Computed values

Ba6Rh5O15 [R32]
functional: DFT-r2SCAN
K/G: 2.07
longitudinal sound velocity vL: 4.78 km/s
transverse elastic wave velocity vt: 2.59 km/s
vm: 2.89 km/s
ΘD: 348 K
minimum lattice thermal conductivity κ_min: 0.91 W/(m K)

orthorhombic NaZnSiO3(OH) [P212121]
functional: DFT-r2SCAN
K/G: 2.18
longitudinal sound velocity vL: 5.99 km/s
transverse elastic wave velocity vt: 3.20 km/s
vm: 3.57 km/s
ΘD: 471 K
minimum lattice thermal conductivity κ_min: 1.4 W/(m K)

CrCo2Ir [Cmcm]
functional: DFT-r2SCAN
remark: metallic, and in good metals electrons carry most of the heat
K/G: 1.58
longitudinal sound velocity vL: 5.34 km/s
transverse elastic wave velocity vt: 3.13 km/s
vm: 3.47 km/s
ΘD: 449 K
minimum lattice thermal conductivity κ_min: 1.2 W/(m K)

rhombohedral MgMnIn4Se8 [R3m]
functional: r2SCAN+rVV10
K/G: 3.04
longitudinal sound velocity vL: 4.05 km/s
transverse elastic wave velocity vt: 1.94 km/s
vm: 2.18 km/s
ΘD: 220 K
minimum lattice thermal conductivity κ_min: 0.51 W/(m K)